crystal, symmetry, system, functional, remark, result
GaRuSc2, "Fm-3m, No. 225", (3 1 1) face, r2SCAN, -, specific surface energy 1.69 J m⁻²
TiZnAg2S4, "I-4, No. 82", (1 0 1) face, r2SCAN, may be polar, specific surface energy 0.42 J m⁻²
NbSiO4, "I4_1/amd, No. 141", (1 0 0) face, r2SCAN, -, specific surface energy 0.85 J m⁻²
IrNi3As4Se4, "P1, No. 1", -, r2SCAN, -, formation enthalpy -0.37 eV/atom
Au3LaO6, "P-3m1, No. 164", -, r2SCAN, -, bulk modulus B_0 88 GPa
Pt3Se2S4, "P3m1, No. 156", -, HSE06, -, computed smallest direct gap 1.30 eV; bandgap calculated with spin–orbit coupling (SOC) 0.82 eV
Co3NiPt5, C2, -, r2SCAN, -, crystallographic density D_x 16.46 g/cm3; energy above the convex hull of competing phases 46 meV/atom; E_coh 5.35 eV/atom; DOS at the Fermi level 0.76 per eV per atom
TbAgRb2Cl6, "Fm-3m, No. 225", -, r2SCAN+rVV10, -, volume 29.6 A^3/atom
Zr7N8, "Fm-3m, No. 225", -, PBEsol, -, formation enthalpy -1.81 eV/atom
Ga7InZnMg3Te16, "P-4, No. 81", -, r2SCAN, -, modulus of rigidity (G) 17 GPa; elastic modulus 43 GPa
Ag14Pd3Ca2, "R-3m, No. 166", (0001) face, r2SCAN, -, specific surface energy 0.98 J m⁻²
Hf3BN, "P2_1/m, No. 11", (1 0 1) face, r2SCAN, -, E_vac − E_F 3.55 eV
AlCo4Ge3, "R3, No. 146", (11-20) face, r2SCAN, -, specific surface energy 1.59 J m⁻²
ThSi2, "P6/mmm, No. 191", (10-11) face, r2SCAN+rVV10, -, specific surface energy 1.18 J m⁻²
Sc3LiO4, "I4/mmm, No. 139", (1 0 0) face, r2SCAN, -, E_vac − E_F 2.54 eV
CuTa8Mo7O32, Fmmm, -, r2SCAN+U, -, formation enthalpy -2.63 eV/atom